* amorphous 2:3:1 indium-gallium-zinc oxide, O atom (bonded to 2 Ga and 1 Zn; 3.71 Å from the defect) at interstitial H (charge -1; as H on metal; nearest metals In at 1.7 Å, Zn at 2.7 Å, Zn at 2.9 Å, Ga at 3.3 Å and Ga at 3.8 Å): LAK on r2SCAN geometries (remark: such values missed their lab check; a learned potential made the glass; usually not the lowest form at this charge; includes a lasting rearrangement of the glass; the sign means little, as η is near 1) quadrupole coupling C_Q of ¹⁷O 4.89 MHz